Computed values

When monoclinic Cl$_5$Pa (C2/c) is calculated with r2SCAN+rVV10 (remark: without LO-TO splitting), the highest zone-center phonon is 357 cm⁻¹.

When tetragonal ordered ZnTe$_{0.2}$Se$_{0.8}$ (I$\bar{4}$m2) is calculated with r2SCAN (remark: without LO-TO splitting), the highest zone-center phonon is 235 cm⁻¹.

When tetragonal O$_7$Pb$_3$Ti$_2$ (I4/mmm) is calculated with r2SCAN (remark: has imaginary modes; without LO-TO splitting), the highest zone-center phonon is 630 cm⁻¹.

We ran r2SCAN on cubic Ba$_2$InO$_6$Sb (Fm$\bar{3}$m) (remark: without LO-TO splitting) and found that its highest zone-center phonon is 750 cm⁻¹.

When tetragonal AgBa$_2$O$_6$Pu (I4/m) is calculated with r2SCAN (remark: has imaginary modes; without LO-TO splitting), the highest zone-center phonon is 642 cm⁻¹.

When rhombohedral BaO$_5$Ru (R$\bar{3}$c) is calculated with r2SCAN (remark: without LO-TO splitting), the highest zone-center phonon is 838 cm⁻¹.

When tetragonal Cu$_2$HgO$_4$ (I4$_1$/amd) is calculated with r2SCAN (remark: without LO-TO splitting), the highest zone-center phonon is 649 cm⁻¹.

When rhombohedral BaMo$_2$O$_8$Rb$_2$ (R$\bar{3}$m) is calculated with r2SCAN (remark: has imaginary modes; without LO-TO splitting), the highest zone-center phonon is 920 cm⁻¹.

When orthorhombic O$_3$SnTl$_2$ (Pnma) is calculated with r2SCAN (remark: without LO-TO splitting), the highest zone-center phonon is 581 cm⁻¹.

We ran r2SCAN on monoclinic NdS$_6$Tm$_3$ (P2$_1$/m) (remark: without LO-TO splitting) and found that its highest zone-center phonon is 350 cm⁻¹.

We ran r2SCAN on YCuSc4S8 (R3m) (remark: without LO-TO splitting) and found that its highest zone-center phonon is 373 cm⁻¹.

When orthorhombic F$_{10}$Sn$_3$Zr (Cmcm) is calculated with r2SCAN+rVV10 (remark: has imaginary modes; without LO-TO splitting), the highest zone-center phonon is 573 cm⁻¹.

We ran r2SCAN on matlockite-type ClFSr (remark: without LO-TO splitting) and found that its highest zone-center phonon is 314 cm⁻¹.

When monoclinic CaCuO$_3$Sr (C2/m) is calculated with r2SCAN (remark: without LO-TO splitting), the highest zone-center phonon is 599 cm⁻¹.

When monoclinic FN$_3$Sr (P2$_1$/m) is calculated with r2SCAN (remark: has imaginary modes; without LO-TO splitting), the highest zone-center phonon is 2181 cm⁻¹.

When orthorhombic BFeO$_3$ (Pnma) is calculated with r2SCAN+U (remark: without LO-TO splitting), the highest zone-center phonon is 1323 cm⁻¹.